Ag2InRh in P4/mmm was studied in r²SCAN, where its permittivity at 633 nm (ε1) equals -2.1 and its permittivity at 633 nm (ε2) equals 15.
Within r²SCAN, Ta2MoCo9 in P4/mmm is found to have a permittivity at 633 nm (ε1) of 11 and a permittivity at 633 nm (ε2) of 50.
AlLaSiZn2 in Imm2 was studied in r²SCAN, where its permittivity at 633 nm (ε1) equals 1.3 and its permittivity at 633 nm (ε2) equals 22.
Ti5Nb5Ge6 in Amm2 was studied in r²SCAN, where its permittivity at 633 nm (ε1) equals 5.0 and its permittivity at 633 nm (ε2) equals 24.
Within r²SCAN, HfScZn4 in F-43m is found to have a permittivity at 633 nm (ε1) of -9.7 and a permittivity at 633 nm (ε2) of 16.
Within r²SCAN, Ge4Ir3PtSr2 in P-4m2 is found to have a permittivity at 633 nm (ε1) of -6.3 and a permittivity at 633 nm (ε2) of 11.
BiPt2Te2 in P63/mmc was studied in r2SCAN+rVV10, where its permittivity at 633 nm (ε1) equals -4.2 and its permittivity at 633 nm (ε2) equals 23.
Within r²SCAN, Ga5SiSr5 in P-6m2 is found to have a permittivity at 633 nm (ε1) of 0.68 and a permittivity at 633 nm (ε2) of 22.
Within r²SCAN, Ag2BaSr2 in P21/m is found to have a permittivity at 633 nm (ε1) of -7.7 and a permittivity at 633 nm (ε2) of 9.3.
Ga2RhTi in Cmcm was studied in r²SCAN, where its permittivity at 633 nm (ε1) equals 0.56 and its permittivity at 633 nm (ε2) equals 20.
Within r²SCAN, Y3NS2 in Immm is found to have a permittivity at 633 nm (ε1) of -2.7 and a permittivity at 633 nm (ε2) of 3.0.
ScPdPt2 in P4/mmm was studied in r²SCAN, where its permittivity at 633 nm (ε1) equals 24 and its permittivity at 633 nm (ε2) equals 30.